{"formula": "bare C54-TiSi2(001)", "case": "surface Ti atom (bonded to H and 8 Si, and to C and Al of the adsorbate; 0.1 Å above the adsorbate-free surface's top heavy atom) beside intact adsorbed AlMe3, coverage 0.64 per nm²", "xc": "PBEsol ΔSCF on r²SCAN+rVV10 geometries", "remark": "its lab check passed, but had no case like this; the thin slab distorts; the surface is metastable, as it has a lower form; its calibration, in a metal, may not carry over; a bond of the surface opens", "Fermi-referenced Ti 2p3/2 XPS binding energy calibrated to a single measured peak [eV]": 454.00}
{"formula": "TiN(111), with a full layer of O in the places of the next N, and H on one O in three", "case": "surface Ti atom (bonded to 6 N; 3.6 Å below the surface's top heavy atom; one of 12 alike)", "xc": "r²SCAN ΔSCF on r²SCAN+rVV10 geometries", "remark": "its lab check passed, but had no case like this; an idealized termination; its calibration, in a metal, may not carry over", "Fermi-referenced Ti 2p3/2 XPS binding energy calibrated to a single measured peak [eV]": 454.60}